Simulation summary

Crystal  Space group  System  Functional  Remark  Result
Si-I  -  N-vacancy complex (N_Si–V_Si), charge 0, spin 1/2, about Cs symmetry, nucleus: Si with 4 Si at 2.35 to 2.36 Å, 5.88 Å from the atom with the most spin  DFT-HSE06  -  net unpaired spin inside the atomic Voronoi polyhedron 0.015 electrons; Ns↑ − Ns↓ in the atom's PAW sphere 0.001 electrons; p-orbital spin population in the atom's PAW sphere 0.005 electrons
3C-SiC  F-43m  B on C's site, 3C polytype, charge +1, spin 1, about C3v symmetry, nucleus: C with 4 Si at 1.88 to 1.90 Å, 3.09 Å from the atom with the most spin, mean of 6 alike  r²SCAN on HSE06 geometries  the ground state is unsure  net unpaired spin inside the atomic Voronoi polyhedron 0.079 electrons
baddeleyite-type HfO2  -  Co interstitial (Co_i), charge +3, spin 1, about Ci symmetry, nucleus: Hf with 7 O at 2.03 to 2.24 Å, 3.0 Å from the atom with the most spin, mean of 2 alike  DFT-HSE06  -  net unpaired spin inside the atomic Voronoi polyhedron 0.001 electrons
β-Si3N4  P63/m  Zn on Si's site, charge -1, spin 1/2, about Cs symmetry, nucleus: Si with 4 N at 1.65 to 1.77 Å, 3.5 Å from the atom with the most spin, mean of 2 alike  PBEsol on HSE06 geometries  -  net unpaired spin inside the atomic Voronoi polyhedron 0.002 electrons
α-quartz SiO2  P3221, #154  As–F defect pair (As_Si–F_i), charge -1, spin 1/2, about C1 symmetry, nucleus: F with 1 As at 1.84 Å, part of the defect, 1.84 Å from the atom with the most spin  DFT-HSE06  this charge is never the stable one  net unpaired spin inside the atomic Voronoi polyhedron 0.085 electrons; Ns↑ − Ns↓ in the atom's PAW sphere 0.003 electrons; p-orbital spin population in the atom's PAW sphere 0.071 electrons
zinc-blende Si0.5Ge0.5  -  Si-site vacancy (V_Si), an ordered alloy, charge -1, spin 3/2, about Td symmetry, nucleus: Si with 4 Ge at 2.40 to 2.41 Å, 6.17 Å from the atom with the most spin, mean of 12 alike  DFT-HSE06  -  net unpaired spin inside the atomic Voronoi polyhedron 0.017 electrons; Ns↑ − Ns↓ in the atom's PAW sphere 0.001 electrons; p-orbital spin population in the atom's PAW sphere 0.006 electrons; integrated d spin density inside the atomic PAW sphere 0.001 electrons
HfZrO4  Pc  vacancy of Zr, polar orthorhombic phase, Hf and Zr in alternate (001) planes, charge -1, spin 1/2, about C1 symmetry, nucleus: Hf with 7 O at 2.06 to 2.38 Å, 3.23 Å from the atom with the most spin  DFT-HSE06  the state is in doubt  net unpaired spin inside the atomic Voronoi polyhedron -0.003 electrons; integrated d spin density inside the atomic PAW sphere -0.002 electrons